DFT results

| crystal | symmetry | theory | remark | net magnetization [μB per atom] | experiment |
|---|---|---|---|---|---|
| HfVF6 | I4/mmm | PBEsol | - | 0.0 | - |
| L12 CoNi3 | Pm-3m | HSE06 | doubtful | 1.0 | Co0.25Ni0.75 (alloy, Fm-3m): saturation moment per atom 0.89 μB |